When La2Ag6In (P-3m1) is calculated with r2SCAN, the absorption of a small sphere in water (400 to 700 nm) is 29 μm²/μm³ and the absorption of a small sphere in water (700 to 1350 nm) is 4.6 μm²/μm³. We ran r2SCAN on V2MoRh (P4/mmm, tetragonal) and found that its absorption of a small sphere in water (400 to 700 nm) is 9.1 μm²/μm³ and its absorption of a small sphere in water (700 to 1350 nm) is 2.7 μm²/μm³. We ran r2SCAN on LaNi4Sn2 (I4/mcm) and found that its absorption of a small sphere in water (400 to 700 nm) is 16 μm²/μm³ and its absorption of a small sphere in water (700 to 1350 nm) is 6.1 μm²/μm³. When Hf3NbC4 (R-3m, rhombohedral) is calculated with r2SCAN, the absorption of a small sphere in water (400 to 700 nm) is 13 μm²/μm³ and the absorption of a small sphere in water (700 to 1350 nm) is 9.4 μm²/μm³. When Pa2ZnSi3 (P-6m2, hexagonal) is calculated with r2SCAN, the absorption of a small sphere in water (400 to 700 nm) is 12 μm²/μm³ and the absorption of a small sphere in water (700 to 1350 nm) is 6.5 μm²/μm³. We ran r2SCAN on Ti5Ir4Ga (P4/mmm) and found that its absorption of a small sphere in water (400 to 700 nm) is 12 μm²/μm³ and its absorption of a small sphere in water (700 to 1350 nm) is 5.8 μm²/μm³. We ran r2SCAN on ScCo4Si2 (P42/mnm, tetragonal) and found that its absorption of a small sphere in water (400 to 700 nm) is 18 μm²/μm³ and its absorption of a small sphere in water (700 to 1350 nm) is 4.2 μm²/μm³. We ran r2SCAN on Sr3Ag4In4 (Immm, orthorhombic) and found that its absorption of a small sphere in water (400 to 700 nm) is 36 μm²/μm³ and its absorption of a small sphere in water (700 to 1350 nm) is 4.1 μm²/μm³. We ran r2SCAN on Mg3Ag4Al4 (Immm, orthorhombic) and found that its absorption of a small sphere in water (400 to 700 nm) is 13 μm²/μm³ and its absorption of a small sphere in water (700 to 1350 nm) is 2.6 μm²/μm³. We ran r2SCAN on Pd3Au4Zn2 (C2/m, monoclinic) and found that its absorption of a small sphere in water (400 to 700 nm) is 20 μm²/μm³ and its absorption of a small sphere in water (700 to 1350 nm) is 4.9 μm²/μm³. When YTi4N6 (Cmcm, orthorhombic) is calculated with r2SCAN, the absorption of a small sphere in water (400 to 700 nm) is 5.2 μm²/μm³ and the absorption of a small sphere in water (700 to 1350 nm) is 8.1 μm²/μm³. We ran r2SCAN on Sc2Ru2Al (Immm, orthorhombic) and found that its absorption of a small sphere in water (400 to 700 nm) is 14 μm²/μm³ and its absorption of a small sphere in water (700 to 1350 nm) is 4.6 μm²/μm³. We ran r2SCAN on Pt9AgIn2 (P4/mmm) and found that its absorption of a small sphere in water (400 to 700 nm) is 15 μm²/μm³ and its absorption of a small sphere in water (700 to 1350 nm) is 3.9 μm²/μm³. We ran r2SCAN on MoPt3Si4 (Pnma, orthorhombic) and found that its absorption of a small sphere in water (400 to 700 nm) is 8.5 μm²/μm³ and its absorption of a small sphere in water (700 to 1350 nm) is 6.0 μm²/μm³. We ran r2SCAN on Sr2Pd4SnSi3 (P-4m2, tetragonal) and found that its absorption of a small sphere in water (400 to 700 nm) is 38 μm²/μm³ and its absorption of a small sphere in water (700 to 1350 nm) is 4.2 μm²/μm³. When SrCaPdAu (F-43m, cubic) is calculated with r2SCAN, the absorption of a small sphere in water (400 to 700 nm) is 29 μm²/μm³ and the absorption of a small sphere in water (700 to 1350 nm) is 8.7 μm²/μm³.